Compound	Case	Functional	Remark	Surface-normal component of the infrared intensity per cell [km/mol]
hydroxylated α-cristobalite SiO2(101) (single silanols, 4.9 OH/nm²)	band of the O-H stretch of hydrogen-bonded OH bonded to Si (one mode per cell) at the reacting site after the step O-H* + Hf(MeCp)2Me(OMe) → O-Hf(MeCp)2Me* + MeOH, 1.6 nm² supercell	DFT-PBEsol	not checked against measurements; the product may have lower forms	260